Formula	Space group	System	Functional	Remark	Result
InGaZnO4	P2/m	Sn–Al defect pair (Sn_Ga–Al_Ga), host with row-type Ga–Zn order, defect in charge state q = +1	r2SCAN meta-GGA	such values missed their lab check	initial-state O 1s binding-energy shift from the perfect crystal (one atom 3.3 Å from the defect's centre) 0.03 eV; initial-state O 1s binding-energy shift from the perfect crystal (one atom 3.5 Å from the defect's centre) 0.78 eV
quartz (SiO2)	P3_221	vacancy–As defect pair (V_O–As_Si), charge state -1	r2SCAN meta-GGA	such values missed their lab check	initial-state O 1s binding-energy shift from the perfect crystal (one atom 2.0 Å from the defect's centre) -1.15 eV; initial-state O 1s binding-energy shift from the perfect crystal (one atom 2.1 Å from the defect's centre) -1.23 eV; initial-state O 1s binding-energy shift from the perfect crystal (one atom 2.6 Å from the defect's centre) -2.88 eV; initial-state O 1s binding-energy shift from the perfect crystal (one atom 2.9 Å from the defect's centre) -1.08 eV; initial-state O 1s binding-energy shift from the perfect crystal (one atom 3.2 Å from the defect's centre) -1.04 eV; initial-state O 1s binding-energy shift from the perfect crystal (one atom 3.3 Å from the defect's centre) -1.15 eV
α-Al2O3	R-3c	N interstitial, charge state -1	r2SCAN meta-GGA	such values missed their lab check	initial-state O 1s binding-energy shift from the perfect crystal (one atom 1.5 Å from the defect's centre) -0.59 eV; initial-state O 1s binding-energy shift from the perfect crystal (one atom 2.4 Å from the defect's centre) -0.46 eV; initial-state O 1s binding-energy shift from the perfect crystal (one atom 2.5 Å from the defect's centre) -0.86 eV; initial-state O 1s binding-energy shift from the perfect crystal (mean over 2 atoms 2.6 Å from the defect's centre) -0.49 eV; initial-state O 1s binding-energy shift from the perfect crystal (one atom 2.7 Å from the defect's centre, the lower in value of 2 sorts there) -0.50 eV; initial-state O 1s binding-energy shift from the perfect crystal (one atom 2.7 Å from the defect's centre, the higher in value of 2 sorts there) -0.44 eV
monoclinic HfO2	-	O–W defect pair (O_i–W_Hf), charge state 0	r2SCAN meta-GGA	such values missed their lab check	initial-state O 1s binding-energy shift from the perfect crystal (one atom 3.5 Å from the defect's centre) 0.09 eV
β-Ga2O3	C2/m	P on O's site, charge +1, on the O site with 3 Ga at 1.84 to 1.94 Å	r2SCAN meta-GGA	such values missed their lab check	initial-state O 1s binding-energy shift from the perfect crystal (one atom 1.7 Å from the defect's centre) 2.59 eV; initial-state O 1s binding-energy shift from the perfect crystal (one atom 2.7 Å from the defect's centre) 0.06 eV; initial-state O 1s binding-energy shift from the perfect crystal (one atom 2.8 Å from the defect's centre) 0.06 eV; initial-state O 1s binding-energy shift from the perfect crystal (mean over 2 atoms 3.0 Å from the defect's centre) 0.36 eV; initial-state O 1s binding-energy shift from the perfect crystal (mean over 2 atoms 3.2 Å from the defect's centre, the lower in value of 2 sorts there) 0.17 eV; initial-state O 1s binding-energy shift from the perfect crystal (mean over 2 atoms 3.2 Å from the defect's centre, the higher in value of 2 sorts there) 0.47 eV
Cu2O	Pn-3m	vacancy–N defect pair (V_O–N_O), charge state -1	r2SCAN meta-GGA	such values missed their lab check	initial-state O 1s binding-energy shift from the perfect crystal (mean over 3 atoms 3.3 Å from the defect's centre) -0.66 eV; initial-state O 1s binding-energy shift from the perfect crystal (one atom 5.2 Å from the defect's centre) -0.55 eV
C-type Sc2O3	-	H interstitial, charge state -1	r2SCAN meta-GGA	such values missed their lab check	initial-state O 1s binding-energy shift from the perfect crystal (mean over 3 atoms 2.3 Å from the defect's centre) -0.34 eV; initial-state O 1s binding-energy shift from the perfect crystal (mean over 3 atoms 2.4 Å from the defect's centre) -0.24 eV; initial-state O 1s binding-energy shift from the perfect crystal (mean over 3 atoms 3.4 Å from the defect's centre) -0.19 eV; initial-state O 1s binding-energy shift from the perfect crystal (mean over 2 atoms 4.3 Å from the defect's centre) -0.32 eV
m-ZrO2	-	vacancy–Al defect pair (V_O–Al_Zr), charge state +1, at the O site coordinated by 3 Zr at 2.05–2.16 Å	r2SCAN meta-GGA	such values missed their lab check	initial-state O 1s binding-energy shift from the perfect crystal (one atom 5.0 Å from the defect's centre) 0.38 eV; initial-state O 1s binding-energy shift from the perfect crystal (one atom 5.1 Å from the defect's centre) 0.38 eV; initial-state O 1s binding-energy shift from the perfect crystal (one atom 5.3 Å from the defect's centre) 0.48 eV
ordered Hf0.5Zr0.5O2	Pc	H–Al defect pair (H_i–Al_Zr), ferroelectric orthorhombic phase with alternating (001) planes of Hf and Zr, q = 0	r2SCAN meta-GGA	such values missed their lab check	initial-state O 1s binding-energy shift from the perfect crystal (one atom 2.9 Å from the defect's centre) -0.05 eV; initial-state O 1s binding-energy shift from the perfect crystal (mean over 2 atoms 3.0 Å from the defect's centre) 0.04 eV; initial-state O 1s binding-energy shift from the perfect crystal (one atom 3.6 Å from the defect's centre) 0.02 eV
bixbyite In2O3	Ia-3	O–Si defect pair (O_i–Si_In), charge state -1, at the In site coordinated by 6 O at 2.13–2.23 Å	r2SCAN meta-GGA	such values missed their lab check	initial-state O 1s binding-energy shift from the perfect crystal (one atom 0.8 Å from the defect's centre) -0.76 eV; initial-state O 1s binding-energy shift from the perfect crystal (one atom 1.9 Å from the defect's centre) -0.18 eV; initial-state O 1s binding-energy shift from the perfect crystal (one atom 2.0 Å from the defect's centre, the lower in value of 2 sorts there) -0.33 eV; initial-state O 1s binding-energy shift from the perfect crystal (one atom 2.0 Å from the defect's centre, the higher in value of 2 sorts there) 0.12 eV; initial-state O 1s binding-energy shift from the perfect crystal (one atom 3.0 Å from the defect's centre) -0.26 eV; initial-state O 1s binding-energy shift from the perfect crystal (one atom 3.1 Å from the defect's centre) -0.51 eV
wurtzite ZnO	-	Ir at the Zn position, charge state +3	r2SCAN meta-GGA	such values missed their lab check	initial-state O 1s binding-energy shift from the perfect crystal (mean over 3 atoms 1.9 Å from the defect's centre) 3.11 eV; initial-state O 1s binding-energy shift from the perfect crystal (one atom 2.1 Å from the defect's centre, the lower in value of 2 sorts there) 1.93 eV; initial-state O 1s binding-energy shift from the perfect crystal (one atom 2.1 Å from the defect's centre, the higher in value of 2 sorts there) 2.03 eV